According to MACE-MPA-0+D3(BJ) (machine-learned potential), Al2N4ScY (R-3m, rhombohedral) has an energy of formation of -1.55 eV per atom.

According to r²SCAN, CrMo2N4W (P-3m1, trigonal) has a density of states within about 0.2 eV of the Fermi level of 0.430 states/eV per atom.

At the GGA-PBEsol level, the (0001) Au3InO2 surface (R-3m, rhombohedral) (10.1 Å film) shows a surface energy of 0.16 J/m².

According to r2SCAN+SOC, ZrGa2-type Al2Ti has a density of states within about 0.4 eV of the Fermi level of 0.439 states/eV per atom.

At the r²SCAN level, ordered Ge0.75Si0.25 (P-6m2, hexagonal) shows a calculated widest gap near the Fermi level of 0.514 eV and a calculated gap between filled and empty levels of 0.514 eV.

According to GGA-PBE, CdMgSe4Zn2 (Pm, monoclinic) has a hole mass (harmonic mean over directions) of 0.322 m_e and an energy of mixing from CdZnSe2 and MgZnSe2 in the P3m1 structure of 0.086 meV/atom.

According to GGA-PBEsol, the (110) AlNbRu2 surface (P4/mmm, tetragonal) (6.6 Å film) has a density of states within about 0.2 eV of the Fermi level of 0.789 states/eV per atom.

According to GGA-PBE, an isolated sheet of Bi3S4Sb3Se3Te2 has an electron affinity of 4.77 eV.

According to GGA-PBE, Hf2N3Zr2 (R3m, rhombohedral) has a lattice constant a of 3.217 Å and a lattice constant c of 31.90 Å.

According to GGA-PBEsol, a neutral Mg interstitial in double perovskite Ba2MgWO6 (Fm-3m) (30-atom cell) (remark: doubtful) has a calculated widest gap near the Fermi level of 2.687 eV.

According to GGA-PBEsol, the (11-20) ordered In0.75Al0.25N surface (P3m1, trigonal) (3.4 Å film) has a surface energy of 1.20 J/m².

According to r²SCAN, the V(Cl)^0 defect in hexagonal lanthanum chloride (P63/m, hexagonal) (24-atom cell) has a net spin moment of the cell of 1 μB and a largest spin moment on one atom of 0.132 μB.

At the GGA-PBE level, the V(Nb)^0 defect in HfNbO4 (P-4m2, tetragonal) (24-atom cell, from the pure elements) shows a defect formation energy of 1.95 eV.

At the LDA level, Mo2S5Se3W2 (P3m1, trigonal) shows a calculated widest gap near the Fermi level of 0.648 eV and a calculated gap between filled and empty levels of 0.648 eV.

According to GGA-PBE, the (001) CsGaS2-mC16 surface (8.3 Å film) has a mean distance to the nearest neighbour of 2.579 Å, a distance between the film's outermost nuclei of 7.334 Å and a shortest distance between two atoms of 2.141 Å.

At the GGA-PBEsol level, the (110) zinc-blende aluminum antimonide surface (13.1 Å film) shows a mean distance to the nearest neighbour of 2.654 Å, a distance between the film's outermost nuclei of 11.43 Å and a shortest distance between two atoms of 2.638 Å.

According to r²SCAN, Rb2TeBr6 (Fm-3m) has a highest zone-centre vibration of the computed cell of 191.2 cm⁻¹.

At the GGA-PBE level, TaNbGa6 (Cmme) shows a density of states within about 0.4 eV of the Fermi level of 0.225 states/eV per atom.

At the PBE+D3(BJ) level, Sb substituting for Se in Se (P3121) (5.56% Sb) shows a lattice constant a of 4.064 Å, a lattice constant c of 5.149 Å, a mean distance from the doped site to its 2 nearest neighbours of 2.664 Å and a change in volume per atom of 0.444 %.

According to PBE+D3(BJ), BiTe (P-3m1) has a lattice constant a of 4.420 Å and a lattice constant c of 23.75 Å. Experiment gives it a = 6.47 Å (298 K).

At the GGA-PBEsol level, the (100) face of low cristobalite (silica) (5.0 Å film) shows an ionization potential of 8.59 eV. As measured, SiO2 (amorphous) has an ionisation energy of 9.4 eV.

At the GGA-PBE level, the (001) LiNa2Ni3O6 surface (P-1, triclinic) (12.4 Å film) shows a net moment of 0.25 μB per atom.

According to RPBE, Mg2SSeTe2Zn2 (Pm, monoclinic) (remark: doubtful: it includes the strain energy of another functional's geometry) has an energy of mixing from Mg4SSeTe2 and Zn4SSeTe2 in the Pm structure of 21.73 meV/atom.

According to GGA-PBEsol, the Ge(Si) defect in Cu2LaSi2 (I4/mmm, tetragonal) (1 in 10) has a substitution energy of 0.09 eV.